DFT results

r2SCAN on HSE06 geometries predicts that substitutional indium complexed with interstitial nickel in diamond cubic elemental silicon (charge 0, spin 1/2, about Cs symmetry, nucleus: Ni with 5 Si at 2.27 to 2.37 Å and 1 In at 2.53 Å, part of the defect and with the most spin) (remark: not checked against measurements) has a nuclear quadrupole coupling constant e²qQ/h of ⁶¹Ni of -4.75 MHz.